DFT results

compound & space group & method & occupation n_4p per Se atom & occupied Se 4p band center relative to the valence band maximum [eV] \\
\hline
FeSbSe & P2$_{1}$/c & r²SCAN & 4.3 & -4.23 \\